Computed values

We ran PBEsol ΔSCF on HSE06 geometries on an O atom (bonded to 1 Si at 1.62 Å, 1 Ga at 2.16 Å and 1 In at 2.18 Å; bonded to the added Si; 2.5 Å into the amorphous InGa3Zn2O8 from the interface) at Si on Ga's site with added H (charge +2; 1.8 Å into the amorphous InGa3Zn2O8 from the interface) in a stack of a-HfO2/a-InGa3Zn2O8 stack (remark: atoms' shifts narrowly missed their lab check; one small model of the interface; includes a wider rearrangement of the stack) and found that its XPS binding-energy shift of O 1s from the same atom's defect-free value is 1.07 eV, its O 1s binding-energy shift excluding final-state screening, vs. the same atom with no defect is 0.68 eV and its core-hole screening contribution to the O 1s shift with respect to the same atom in the absence of the defect is 0.39 eV.

When a molybdenum atom occupying a zinc lattice site in Zn2SnO4 [P4_122, no. 91] (substitutional site 4a, coordination number 6 with O ligands, mean bond length at the site 2.13 Å) is calculated with r²SCAN (remark: a lower state may be missing; the spin is unsure), the number of unpaired electrons in the +4 charge state is 0.0, the number of unpaired electrons in the +3 charge state is 1, the number of unpaired electrons in the +2 charge state is 2, the number of unpaired electrons in the +1 charge state is 3, the m_loc(Mo), q = +3, PAW-sphere projection is 0.86 μ_B and the m_loc(Mo), q = +2, PAW-sphere projection is 1.70 μ_B.

When a C atom (bonded to 3 H and Pt; one of 2 alike) of intact adsorbed Pt(MeCp)Me3 on bare monoclinic-phase HfO2 (-111) substrate (0.76 nm⁻² coverage) is calculated with r2SCAN ΔSCF on r2SCAN+rVV10 geometries (remark: not checked against measurements), the core-level C 1s binding-energy shift (relative to C bonded to 3 H and Pt in gaseous Pt(MeCp)Me3) is 0.03 eV, the initial-state part of the C 1s shift (relative to C bonded to 3 H and Pt in gaseous Pt(MeCp)Me3) is 0.86 eV and the final-state (screening) part of the C 1s shift (relative to C bonded to 3 H and Pt in gaseous Pt(MeCp)Me3) is -0.83 eV.

When the transition state in the aqueous oxidation of the Ge-H bond of Ge(SiH3)2(OH)-H (a cluster model of SiGe) by HO2⁻ (3 further explicit waters, etchant at 1 mol/L, one-step oxidation; at this point: Ge-O forms, H-O forms, Ge-H breaks, O-O breaks and H transfer) is calculated with B3LYP-D4/C-PCM, the Ge–H(leaving group) distance is 1.731 Å, the magnitude of the imaginary frequency ν‡ is 815 1/cm, the length of the forming Ge–O bond is 1.909 Å and the angle of the bond being formed to the leaving-group bond is 55 deg.

We ran r2SCAN-D4//ωB97X-D3(BJ) on the reactant complex of the gas-phase ligand exchange PtH(CH3)2Cp + BH3 → PtH2(CH3)Cp + BH2CH3 (singlet spin state) (remark: not checked against measurements) and found that its H − H(separated reactants) at 298 K is -54.0 kJ/mol.

We ran rev-vdW-DF2 on the reaction SiClF2* → SiF2* + Cl* on Si/Ti-terminated Ti5Si3(0001) (remark: this method missed its lab check; the program warned about an electronic state) and found that its barrier height from the adsorbed reactant to the transition state is 0.78 eV.

When an Si-site S substitution at the coincidence interface joining tetragonal MoSi2(110) to TiN(001) (1 solute per 1.06 nm², 6:12 surface unit cell match, twist angle 1.7°, TiN strain 2.7% and -3.8%) is calculated with r²SCAN (remark: this method missed its lab check; an idealized interface, with no sites tried inside the TiN), the ΔW_sep per solute atom (Rice-Wang), solute on the TiN fracture surface, negative for embrittlement is -0.03 eV and the segregation-induced change in W_sep per unit area (solute staying on the TiN fracture surface) is 0.00 J/m^2.

When the aqueous cleavage of the Si-N bond of Si(NH2)2(OH)-NHSiH3 (a cluster model of silicon nitride) by F⁻ (no further explicit waters, etchant at 1 mol/L, associative path) is calculated with ωB97M-V/SMD//B3LYP-D4 (remark: this method missed its lab check; the change with temperature is unreliable; with so few waters the barrier may be far off; ωB97M-V's Si-N barriers are far below those from measured etch rates), the ΔG‡(80 °C, largest rise from reactants or any earlier minimum) is 72.1 kJ/mol and the log10 of the per-bond transition state theory rate in s⁻¹ at 80 °C in 1 M etchant is 2.2.

We ran r²SCAN on cleavage fracture on a (10-10) plane decorated with Bi_N substitutional defects in AlN [P6_3mc, no. 186] (B4 structure, planar density of bismuth atoms 1.62/nm², equivalent to 1 in 4 primitive cells of the plane, zero net cell charge, atomic layers 1.79 Å apart at the cleavage plane, each half ending in Al and N) and found that its traction at a rigid opening displacement of 0.25 Å is 33.2 GPa, its traction at a rigid opening displacement of 0.45 Å is 38.4 GPa, its traction at a rigid opening displacement of 0.65 Å is 36.1 GPa, its traction at a rigid opening displacement of 0.9 Å is 29.2 GPa, its traction at a rigid opening displacement of 1.4 Å is 15.3 GPa and its traction at a rigid opening displacement of 2.2 Å is 4.56 GPa.

We ran HSE06 on a defect pair of a niobium atom occupying a zirconium lattice site and a chlorine atom occupying an oxygen lattice site in monoclinic ZrO2 (most stable geometry for each charge state) (remark: the supercell may bias an open shell's anisotropy; not checked against measurements) and found that its sensitivity of the defect formation energy to biaxial tensile strain in the (001) plane, charge state -1, electron chemical potential at the VBM is -244 meV/% and its strain derivative of the defect formation energy under uniaxial tension along [100], charge state -1, Fermi level at the VBM is -57 meV/%.

We ran r2SCAN+rVV10//rev-vdW-DF2 on SiH3Cl(ads) → SiH2Cl(ads) + H(ads) over Cp-precovered (1.9 per nm²) Ni/Si-terminated NiSi(111) (1.54 nm² surface supercell) (remark: not checked against measurements; an adsorbed state may be short-lived) and found that its reaction energy E_rxn, non-interacting separate adsorbates is -1.22 eV.

When antiparallel BL PtS2 in the AbC AcB → AbC BaC sliding transition (under -2% biaxial strain, stacking listed bottom to top, anions in uppercase) is calculated with optB86b-vdW (remark: not checked against measurements; this method probably binds layers somewhat too strongly), the binding energy per area between adjacent layers is 22.98 meV Å⁻², the barrier to relative in-plane translation of the layers is 21.73 meV per unit cell and the area-normalised energy barrier to interlayer sliding is 2.081 meV Å⁻².

We ran r2SCAN ΔSCF on r2SCAN+rVV10 geometries on a surface In atom (bonded to 5 O, and to Cl of the adsorbate; 0.8 Å below the adsorbate-free surface's top heavy atom; one of 2 alike) beside reacted SiH2Cl2 (split into ClH2Si (on O) and Cl (on In)) on adsorbate-free In2O3(111) in the bixbyite structure (0.56 nm⁻² coverage) (remark: its lab check passed, but had no case like this; its calibration, in a metal, may not carry over; other products may be lower) and found that its EB(In 3d5/2) (adsorbate-free surface E_vac = 0, calibrated to one experimental line) is 449.33 eV.

We ran PBEsol on rescaled r2SCAN geometries on a free-standing (110) nanofilm (thickness 5.06 nm) of NiAl [Pm-3m, no. 221] (conduction along [1-10] at 300 K, 25 atomic planes thick) (remark: not checked against measurements) and found that its G_ball/W is 58.9 G₀/nm, its ballistic electrical conductance divided by cross-section area is 0.901 ×10¹⁵ S/m², its ballistic G/A as a fraction of the bulk value is 0.874 and its electrical conductivity normalized to the bulk value for the same constant relaxation time is 0.794.

We ran rev-vdW-DF2 on Al(CH3)2ClF adsorbate on D0₂₃-type ZrAl3(110), Al termination (remark: this method missed its lab check) and found that its energy of formation from Al(s), CH4(g), HCl(g), HF(g) and H2(g) is -3.31 eV.

We ran r2SCAN on r2SCAN+rVV10 geometries on a Si atom (in Cl5H5HfN3Si2; bonded to 3 Cl and Si) of the adsorbed product of the step Hf-N-H* + Si2Cl6 → Hf-N-Si(SiCl3)Cl2* + HCl (earlier: HfCl4 binds at N-H and loses Cl as HCl, then NH3 replaces the grafted group's Cl with NH2, releasing HCl (three times); SiCl3 = trichlorosilyl) on β-Si3N4(0001) with 6.0 NH2 and 6.0 NH per nm² (coverage 0.67 per nm²) (remark: the product may have lower forms) and found that its ground-state q_Bader(Si) is 1.72 e, its Bader charge on core-ionised Si, counting the hole's positive charge is 1.27 e and its screening electrons gained by the adsorbate with the core hole (Bader count, which overstates charge transfer) is 0.13.